Q: What does DD-PBE0 give for oxygen vacancy in amorphous In–Ga–Zn–O (In:Ga:Zn = 1:3:6) (154-atom sample no. 4) (remark: a learned potential made the glass; not checked against measurements; corrected for the glass's own relaxation)?
A: The percolation threshold energy for long-range hopping above the most stable site, charge state +2 is 1.23 eV.

Q: What does harmonic transition-state theory on r2SCAN+rVV10//rev-vdW-DF2 give for the reaction Mo(C6H6)2* → Mo(cyclo[CCHCHCHCHCH])(C6H6)* + H* on Mo(110) precovered with 11.4 O per nm² (1.75 nm² cell) (remark: the same calculation in rev-vdW-DF2 missed its lab check on clean surfaces' barriers; the layer has a lower arrangement that the search missed; the barrier may be too high, as the path starts above the reactants' lowest state; the layer rearranges into a higher form than its reference, and a lower one may exist)?
A: The log10 γ (reaction probability per gas-phase collision with the surface, no blocking by the layer, 300 °C) is 0.0.

Q: What does transition-state theory on r2SCAN+rVV10 (no better than guessing on published processes) give for the initial uptake of bis(ethylcyclopentadienyl)ruthenium after the inhibitor thiophene (100 Pa; a full layer wherever it stays) on Ru(0001) (bare) versus SiOCH, represented by methylated amorphous SiO2 with 2.8 Si–CH3 and 1.4 OH per nm² (precursor at 10 Pa) (remark: this method missed its lab check on sticking probabilities; first steps on ideal surfaces, not a film's selectivity; one patch of a glass that a learned potential made; the limits are for a further step that takes 1 s or no time; the slab may have a lower form; this approach missed its lab check on selectivity; uptake on Ru(0001) is rough; uptake on SiOCH may be too high)?
A: The lower limit of log10 of the uptake-rate ratio Ru(0001)/SiOCH at 150 °C is 16.5 and the upper limit of the common logarithm of the uptake rate on Ru(0001) divided by that on SiOCH, 150 °C is 20.4.

Q: What does LDA on rescaled PBEsol geometries give for the (1 1 -2 10) free surface of Co (cobalt) (P6_3/mmc, No. 194) (unreconstructed, vicinal to (0001)) (remark: not checked against measurements)?
A: The vacuum work function is 4.89 eV.

Task: estimate the r2SCAN+rVV10 result for rock salt ZnO with Be on 8.33% of the cation sites (stress-free, one quasi-random Zn44Be4O48 cell) (remark: not checked against measurements).
Answer: a-axis lattice constant 4.245 Å

Task: estimate the RPBE-D3//r2SCAN+rVV10 result for SiMe3(NHSiMe3) adsorbed on bare Ge(100), with buckled dimers (p(2×2)) (coverage 0.78 per nm², intact) (remark: the same calculation in r2SCAN+rVV10 missed its lab check).
Answer: adsorbate binding energy E_b (more negative = stronger binding) -0.47 eV

Task: estimate the rev-vdW-DF2//r2SCAN+rVV10 result for the etch step *HfF4 + *O + HF(g) + H2O(g) → *HfF4-F + *O-H + H2O(g) (HF splitting its H-F bond over HfF4 and O, with H2O as the proton's relay) on HfO2(-111) (monoclinic, fluorinated surface, 18.3 F/nm²) (at a site where one Hf atom starts bonded to O at 1.96, O at 1.98, O at 2.22, F at 2.01, F at 2.05, F at 2.14, F at 2.34 Å, 1.31 nm² cell) (remark: not checked against measurements; other bonds change too; the surface is metastable, as it has a lower form).
Answer: reaction energy from the separated reactants to the separated products 0.71 eV and E_rxn at the best site found, isolated reactants to isolated products -0.07 eV

Task: estimate the scalar-relativistic r2SCAN result for the Si–Pd pair (neutral atoms, isolated) (lowest electronic state found, spin-unrestricted).
Answer: expectation value of S² at a separation of 0.5 Å 2.01, expectation value of S² at a separation of 0.6 Å 0.00, expectation value of S² at a separation of 0.7 Å 2.01, expectation value of S² at a separation of 0.8 Å 2.03, expectation value of S² at a separation of 0.9 Å 2.14 and expectation value of S² at a separation of 1 Å 2.02

Q: What does r2SCAN give for the C interstitial in quartz (silica) (P3_221, No. 154) (charge +2) (remark: such values missed their lab check; metastable, as the same atoms form a lower defect)?
A: The initial-state shift in O 1s core-electron binding energy (ΔCEBE) from its perfect-crystal value, for a single atom 3.7 Å from the defect center is 1.38 eV, the initial-state shift in O 1s core-electron binding energy (ΔCEBE) from its perfect-crystal value, for a single atom 4.1 Å from the defect center is 1.64 eV and the initial-state shift in O 1s core-electron binding energy (ΔCEBE) from its perfect-crystal value, for a single atom 4.2 Å from the defect center is 1.71 eV.

Task: estimate the r2SCAN+rVV10 result for wurtzite Al0.75Sc0.25N with Y on 8.33% of the cation sites ((0001) film at -2% biaxial strain, one quasi-random Al32Sc12Y4N48 cell, single domain) (remark: not checked against measurements).
Answer: second-order elastic constant C11 307 GPa, second-order elastic constant C12 166 GPa, second-order elastic constant C13 132 GPa, second-order elastic constant C33 262 GPa and second-order elastic constant C44 81 GPa

Q: What does r2SCAN give for an O atom (bonded to 2 In and 2 Zn; 3.26 Å from the defect) at interstitial H (charge -1; as a hydroxyl; nearest metals Zn at 2.4 Å, In at 2.5 Å, In at 2.6 Å, In at 2.9 Å and In at 3.1 Å) in amorphous In-Ga-Zn-O (In:Ga:Zn = 5:1:3) (remark: such values missed their lab check; a learned potential made the glass; it may ionize in a larger cell; metals trap two of the electrons, and in HSE06 such forms are almost never as stable as charge +1; includes a lasting rearrangement of the glass)?
A: The C_Q(¹⁷O) is 3.21 MHz and the asymmetry parameter of the nuclear quadrupole interaction is 0.88.

Q: What does CCSD(T)//ωB97X-D3(BJ) give for gaseous TiEtCl (name: chloro(ethyl)titanium) (remark: not checked against measurements)?
A: The adiabatic ionization energy is 6.79 eV.

Task: estimate the r2SCAN+rVV10 result for HfCl4 adsorbed on the clean TaC(100) surface (coverage 0.78 per nm², intact).
Answer: surface distortion energy 0.82 eV, deformation energy of the adsorbate 2.77 eV, ΔE_int of the deformed adsorbate and slab -7.67 eV, non-local dispersion part of the adsorption energy -0.76 eV, zero-point vibrational energy difference upon adsorption 0.04 eV and highest harmonic wavenumber of the adsorbate 308 cm⁻¹

Task: estimate the RPBE on r2SCAN geometries result for an additional gallium atom in the amorphous Ti37Al27C36 matrix (relaxed from the largest voids, mean over sites) (remark: not checked against measurements; a learned potential made the glass).
Answer: E_sol vs. bulk Ga 0.46 eV

Task: estimate the DD-RSH-CAM result for interstitial Cl in AlSb (F-43m).
Answer: d_min(Cl–Al), q = +1 2.19 Å

Q: What does RPBE//rev-vdW-DF2 give for the elementary step CH3CHCH2* → CH2CHCH2* + H* on CoSi(100) (Co/Si termination, Si precoverage 15.4 nm⁻²) (1.17 nm² cell) (remark: the barrier may be too high, as the path starts above the reactants' lowest state; the surface itself rearranges; the layer rearranges into a higher form than its reference, and a lower one may exist)?
A: The apparent activation barrier, referenced to the gas-phase reactant is 0.62 eV and the transition-state energy relative to that on the clean surface, both referenced to the gas phase is 0.35 eV.

Q: What does PBEsol give for anatase-type TiO2 containing 1 oxygen vacancy and 2 Ti-site Er for every 16 formula units (lowest arrangement found, stress-free, space group P1, the ideal anatase cell's axes a ≤ b) (remark: not checked against measurements; the anatase cell is probably only metastable)?
A: The a-axis lattice constant is 3.799 Å, the b-axis lattice constant is 3.803 Å, the c is 9.887 Å, the V_f.u. is 35.71 Å³ and the maximum deviation from 90° of the angles between lattice vectors is 0.1 deg.

Q: What does LAK on r2SCAN geometries give for an O atom (bonded to 3 In; 3.09 Å from the defect) at interstitial H (charge -1; as H on metal; nearest metals Zn at 1.6 Å, In at 1.9 Å, In at 2.4 Å, In at 3.1 Å and In at 3.2 Å) in amorphous In-Ga-Zn-O (In:Ga:Zn = 4:2:3) (remark: such values missed their lab check; a learned potential made the glass; usually not the lowest form at this charge; includes a lasting rearrangement of the glass)?
A: The C_Q(¹⁷O) is 3.34 MHz.

Task: estimate the HSE06 result for a near-interface N vacancy in SiO2/Si3N4 (2.4 Å into the amorphous Si3N4 from interface 2, at a site bonded to 3 Si, Fermi level at the VBM of amorphous Si3N4, against N2 molecules) (remark: one site in one model; not checked against measurements).
Answer: E_form(q = +1) 2.78 eV, E_form(q = 0) 5.09 eV and E_form(q = -1) 7.80 eV

Task: estimate the optB88-vdW//rev-vdW-DF2 result for dissociation of adsorbed Si2H6 into 2 adsorbed SiH3 on the Si-terminated NbSi2(10-12) surface (remark: not checked against measurements).
Answer: energy change of the surface reaction, each species adsorbed on its own -1.01 eV

Q: What does rev-vdW-DF2 on r2SCAN+rVV10 geometries give for one NH3 molecule in OSG (SiCOH) with one methyl group per three Si atoms (modeled as Si30C10O55H30) (remark: not checked against measurements; the glass is a bond-switching model)?
A: The ΔE_sol (free gas → lowest-energy site, negative if exothermic, median over 5 cells) is -0.41 eV.

Q: What does HSE06 on r2SCAN geometries give for an In atom (bonded to 5 O; 2.78 Å from the defect) at interstitial H (charge +1; as a hydroxyl; nearest metals In at 2.7 Å, In at 2.7 Å, Ga at 2.8 Å, In at 2.8 Å and In at 2.9 Å) in amorphous In-Ga oxide (In:Ga = 1:1) (remark: such values missed their lab check, which had only other elements; a learned potential made the glass; includes a lasting rearrangement of the glass)?
A: The C_Q(¹¹⁵In) is 210 MHz.

Q: What does PBEsol ΔSCF on HSE06 geometries give for a C atom (bonded to 4 Si at 1.88 to 1.90 Å; 6.4 Å into the 4H-SiC from the interface at the Si face (0001) of 4H-SiC) in a stack of SiO2 on the polar faces of 4H-SiC (model 4) (remark: atoms' shifts narrowly missed their lab check; one small model of the interface)?
A: The C 1s CLS vs. mean BE inside 4H-SiC is 0.00 eV, the initial-state contribution to the C 1s core-level shift relative to the mean line inside the 4H-SiC is 0.00 eV and the final-state contribution to the C 1s core-level shift relative to the mean line inside the 4H-SiC is 0.00 eV.

Q: What does HSE06 give for an Al atom (bonded to 3 O at 1.77 to 2.01 Å; 1.6 Å from the defect's centre; 3.7 Å into the amorphous Al2O3 from the interface) at an O vacancy (charge 0; 5.1 Å into the amorphous Al2O3 from the interface) in a stack of amorphous Al2O3 film on amorphous InGaZnO4 (remark: one small model of the interface)?
A: The IAO partial charge on Al in the ground state is 0.84 e.